Calculated properties

Compound & Case & Functional & Remark & Relative weight of the specified vibration in the band [%] \\
\hline
(101)-oriented alpha-cristobalite SiO₂ with 4.9 Q3 Si-OH surface sites per nm² & band of the bend of OH bonded to Si (the lower in wavenumber of 2 such; 2 modes per cell) at the reacting site before the step Al-O-H* + HfCl4 → Al-O-HfCl3* + HCl (earlier: AlMe3 monomer binds at O-H and loses Me as CH4, then H2O replaces the grafted group's Me with OH, releasing CH4 (twice)), lateral cell size 1.6 nm² & r2SCAN+rVV10 & less sure, as it couples to atoms that were held & 47 \\